First-principles data

## Ba2SrO3 [Immm]
r²SCAN0 results
magnetic moment per atom: 0.0 μB per atom

## Tl2TiS3 [C2/c]
r²SCAN+rVV10 results
magnetic moment per atom: 0.0 μB per atom

## Be15TiS16 [I-43m]
DFT (r2SCAN) results
remark: the magnetic order is undecided
magnetic moment per atom: 0.1 μB per atom

## PaMnSi2 [Cmcm]
r²SCAN+rVV10 results
magnetic moment per atom: 0.0 μB per atom

## Co3In7 [Im-3m]
DFT (r2SCAN) results
magnetic moment per atom: 0.0 μB per atom

## K2BeSe2 [Ibam]
r²SCAN+rVV10 results
magnetic moment per atom: 0.0 μB per atom

## antiperovskite Lu3InN [Pm-3m]
DFT (r2SCAN) results
magnetic moment per atom: 0.0 μB per atom

## CdPdO2 [Pmna]
DFT (r2SCAN) results
magnetic moment per atom: 0.0 μB per atom

## SrThP2 [P6_3/mmc]
DFT (r2SCAN) results
magnetic moment per atom: 0.0 μB per atom

## Th5Cu6 [Cmmm]
DFT (r2SCAN) results
magnetic moment per atom: 0.0 μB per atom

## NaBi5Ta4O18 [Cm]
hybrid DFT (HSE06) results
magnetic moment per atom: 0.0 μB per atom

## CdAlAsSe [R3m]
DFT (LDA) results
magnetic moment per atom: 0.0 μB per atom

## BaSr11V24O72 [Pm]
DFT (r2SCAN) results
magnetic moment per atom: 0.0 μB per atom

## KZnGaF6 [P312]
DFT (r2SCAN) results
magnetic moment per atom: 0.0 μB per atom

## Cd8Zn3PdTe12 [P1]
r²SCAN+rVV10 results
magnetic moment per atom: 0.0 μB per atom

## CsHg2Pb4 [Cmmm]
r²SCAN+rVV10 results
magnetic moment per atom: 0.0 μB per atom